Crystal & Space group & Case & Theory & Remark & Result \\
\hline
InGaZnO4 in a low-density amorphous state at 5.24 g/cm³ & - & Zn atom (bonded to 4 O; 3.61 Å from the defect) at interstitial H (charge +1; as a hydroxyl; nearest metals Zn at 2.4 Å, In at 2.6 Å, In at 2.9 Å, In at 3.1 Å and Ga at 3.2 Å) & r2SCAN & such values missed their lab check; a learned potential made the glass & quadrupole coupling C_Q of ⁶⁷Zn -12.0 MHz; field-gradient asymmetry η 0.83 \\
Si & Fd-3m & in tension along [100], other stresses relaxed & r2SCAN & on a k-mesh that may miss the band edges & calculated band gap (at 12.5% tensile strain) 0.08 eV; calculated band gap (at 15% tensile strain) 0.00 eV; calculated band gap (at 17.5% tensile strain) 0.00 eV; calculated band gap (at 20% tensile strain) 0.00 eV; calculated band gap (at 22.5% tensile strain) 0.00 eV; calculated band gap (at 25% tensile strain) 0.00 eV \\
gaseous HfOI2⁻ & - & doublet, anion of: diiodooxohafnium & ωB97X-D3(BJ) & - & Hirshfeld charge on the Hf atom 0.26 e; Hirshfeld charge on the O atom -0.57 e; Hirshfeld charge on each I atom -0.35 e; Hirshfeld spin population on the Hf atom 0.92; Hirshfeld spin population on the O atom 0.00; Hirshfeld spin population on each I atom 0.04 \\
amorphous phase of In-Ga-Zn-O with 4:2:3 cation stoichiometry & - & Ga atom (bonded to 4 O at 1.82 to 1.88 Å), defect-free, quenched sample 3 & LAK on r²SCAN geometries & such values missed their lab check; a learned potential made the glass & quadrupole coupling C_Q of ⁷¹Ga 14.4 MHz \\